Calculated properties

## FeRhPd2 in Pmmn, no. 59
r2SCAN meta-GGA results
formation energy: -0.1 eV/atom

## TaIrCuGa in F-43m, no. 216
r2SCAN meta-GGA results
theoretical least direct gap with spin-orbit coupling: 1.05 eV

## RbSeH·H2O in Cmc21, no. 36
r2SCAN+rVV10 results
hole mass (along a): 1.3 m_e
hole mass (along c): 2.5 m_e
hole mass (along b): 12 m_e

## PbPdO2 in Imma, no. 74
r2SCAN meta-GGA results
interband onset: 1.16 eV
sunlight absorbed by an opaque piece: 69 %
daylight through a 10 nm film: 49 %
width of hyperbolic range: 0.00 eV
mean interband ε2 from 800 to 2500 nm: 0.72

## Ag5Zn2Ga5 in C2/m, no. 12
r2SCAN meta-GGA results
bulk modulus: 74 GPa

## Sr2Cu3Ge5 in Ibam
r2SCAN meta-GGA results
colour CIELAB (L*): 77
colour CIELAB (a*): 0.00
colour CIELAB (b*): 1
colour CIELAB (C*): 1

## NiZrF6 in Fm-3m
r2SCAN+U results
formation energy: -3.4 eV/atom

## Pb(N3)Cl in P21/m, no. 11
r2SCAN shifted to the HSE06 gap with spin–orbit coupling results
refractive index at 589 nm (nearly perpendicular to the ab plane): 2.13
refractive index at 589 nm (along b): 2.14
refractive index at 589 nm (at 5° from a): 3.04

## Sr3Ga3N5 in P-1
r2SCAN meta-GGA results
electrons per atom (filled shells, Ga 4s): 0.8
band centre from the valence band top (filled shells, Ga 4s): -7.24 eV
electrons per atom (filled shells, Ga 4p): 1.1
band centre from the valence band top (filled shells, Ga 4p): -3.37 eV
electrons per atom (filled shells, N 2p): 4.5
band centre from the valence band top (filled shells, N 2p): -1.82 eV

## Cs2AgI5 in Fmmm
r2SCAN+rVV10 results
field gradient Vzz (Cs): -3.45 ×10²¹ V/m²
field gradient's asymmetry (Cs): 0.87
quadrupole coupling size (Cs): 0.286 MHz
highest NQR line (Cs): 0.056 MHz
field gradient Vzz (Ag): -15.5 ×10²¹ V/m²
field gradient's asymmetry (Ag): 0.10

## Fe4Pd3Pt in Pmma, no. 51
r2SCAN meta-GGA results
site moments (Pt): 0.41 μB

## Ta4GeC2Sb in P-6m2, no. 187
r2SCAN meta-GGA results
absorption of a small sphere in water (400 to 700 nm): 13 μm²/μm³
absorption of a small sphere in water (700 to 1350 nm): 4.3 μm²/μm³

## Sr5Zn in P4/mmm, no. 123
r2SCAN meta-GGA results
mean Bader basin volume (Sr): 45.8 Å³
mean Bader basin volume (Zn): 50.2 Å³

## C2H2O4 in Pbca, no. 61
r2SCAN+rVV10 results
gap slope with pressure: -23.4 meV/GPa
theoretical gap slope with log volume: 0.54 eV
theoretical least direct gap slope with log volume: 0.54 eV
hydrostatic bulk modulus: 23.3 GPa

## Sr2YAlCr2O7 in Ima2, no. 46
r2SCAN+U results
field gradient Vzz (Sr): 3.53 ×10²¹ V/m²
field gradient's asymmetry (Sr): 0.46
quadrupole coupling size (Sr): 26.0 MHz
highest NQR line (Sr): 4.26 MHz
field gradient Vzz (Y): -3.25 ×10²¹ V/m²
field gradient's asymmetry (Y): 0.21

## MgScInTe3 in Cmcm, no. 63
r2SCAN+rVV10 results
electrons per atom (filled shells, Sc 3d): 1.7
band centre from the valence band top (filled shells, Sc 3d): -2.26 eV
electrons per atom (filled shells, In 5s): 1.9
band centre from the valence band top (filled shells, In 5s): -3.57 eV
electrons per atom (filled shells, In 5p): 1.1
electrons per atom (filled shells, Te 5s): 1.8